According to r2SCAN+rVV10, LaCa2LiTe4 (P2/m, no. 10) has an atomic volume of 32.0 Å³/atom.